pristine am-Al<sub>2</sub>O<sub>3</sub> surface, surface Al atom (bonded to 4 O; 2.4 Å below the adsorbate-free surface's top heavy atom) beside reacted TiCl4 (split into Cl3Ti (on Al and O) and Cl (on Al)), at a coverage of 0.90/nm² by PBEsol ΔSCF on r2SCAN+rVV10 geometries (remark: its lab check passed, but had no case like this; one small patch, and a learned potential made the glass; its calibration, in a metal, may not carry over; other products may be lower) → Al 2p3/2 XPS binding energy referred to the vacuum level of the surface before adsorption and calibrated to a single measured peak 80.16 eV
clean (110)-oriented NiAl surface by r2SCAN ΔSCF on r2SCAN+rVV10 geometries (remark: its lab check passed, but had no case like this; its calibration, in a metal, may not carry over) → bulk Al 2p3/2 BE (interior line, vs. E<sub>F</sub>, calibrated to one measured peak) 72.42 eV
clean (110)-oriented RuAl surface, surface Al atom (bonded to 6 Ru and 2 Al, and to N and Si of the adsorbate; 0.2 Å above the adsorbate-free surface's top heavy atom) beside reacted SiH2(NMe2)2 (split into C4H12N2Si (on Al and Ru) and 2 × H (on Ru)), at a coverage of 1.00/nm² by RPBE ΔSCF on r2SCAN+rVV10 geometries (remark: its lab check passed, but had no case like this; its calibration, in a metal, may not carry over; other products may be lower) → binding energy E<sub>b</sub> of the aluminum 2p3/2 level with respect to the Fermi energy after calibration to one experimental line 72.33 eV